Simulation summary

crystal  system  functional  remark  core-level Ge 3d5/2 binding energy (from the vacuum level of the adsorbate-free surface, calibrated to one measured line) [eV]  core-level Ge 3d5/2 binding-energy shift (relative to the substrate's own line) [eV]
Ge(100)-(2×1):H with H–Ge–Ge–H dimers  surface Ge atom (bonded to H and 2 Ge, and to C of the adsorbate; 0.1 Å above the adsorbate-free surface's top heavy atom) beside reacted GaMe3 (split into C2H6Ga (on Ge) and CH3 (on Ge)), coverage 0.78 per nm²  PBEsol ΔSCF on r2SCAN+rVV10 geometries  its lab check passed, but had no case like this; a 3p hole stands in for the 3d one; other products may be lower  34.07  0.36